DFT results

1. InGaZnO4 (R3m) with Re on 11.1% of the Zn sites (1.4×10²¹ cm⁻³), crystal with Ga and Zn in separate layers, periodic array of neutral dopants, at the undoped r2SCAN lattice, site symmetry 1, no spin-orbit coupling: LAK on r²SCAN geometries (remark: not checked against measurements; another form is close in energy, and other methods may prefer it) computed mean energy of the lowest majority-channel Re d in-gap level relative to the valence band top 0.92 eV, computed bottom of the lowest majority-spin Re d level in the gap (above the valence band edge) 0.91 eV, computed upper bound of the lowest majority-spin Re d level within the band gap, measured from the VBM 0.94 eV, occupation of the lowest majority-spin Re d level in the band gap 100 %, share on Re of the lowest majority-spin Re d level in the gap 69 %